* beta-silicon nitride, (B_Si + Hf_Si) complex, charge 0, spin 1/2, about Cs symmetry, nucleus: Si with 4 N at 1.73 to 1.76 Å, 3.2 Å from the atom with the most spin, mean of 2 alike: HSE (remark: the isotropic part lacks core polarization) ²⁹Si HFC Axx (principal value of smallest magnitude) 3.69 MHz, intermediate-magnitude principal value of the ²⁹Si hyperfine tensor 5.40 MHz, largest-magnitude principal value of the ²⁹Si hyperfine tensor 5.59 MHz
* indium gallium oxide (amorphous, 1 In per 1 Ga), O atom (bonded to 2 In and 1 Ga; 2.69 Å from the defect) (the higher in coupling of 2 such) at an O vacancy holding two H (charge 0; as two H on metals; the missing O was bonded to 3 In and 1 Ga; nearest metals In at 1.9 Å, In at 2.1 Å, Ga at 2.4 Å, In at 2.5 Å and In at 3.9 Å): LAK on r2SCAN geometries (remark: such values missed their lab check; a learned potential made the glass) nuclear quadrupole coupling constant C_Q of ¹⁷O 4.11 MHz